1. In5.25Ga1.75Te10 [R32], random alloy: DFT-HSE06 calculated VBM–CBM gap 1.78 eV
2. Li2Pt(IO3)6 [P3]: DFT-r2SCAN formation enthalpy -0.56 eV/atom